- TaV2PtN (space group P4/mmm): DFT-r2SCAN ε″ (interband, 0.5 eV) 32, ε″ (interband, 0.75 eV) 27, ε″ (interband, 1 eV) 29, ε″ (interband, 1.25 eV) 31, ε″ (interband, 1.5 eV) 28, ε″ (interband, 2 eV) 25
- HfFe2P2 (space group #164): DFT-r2SCAN ε″ (interband, 3 eV) 13, ε″ (interband, 5 eV) 9.9